First-principles data

[PBEsol] CaGeN2 (I-42d): calculated band gap = 2.8 eV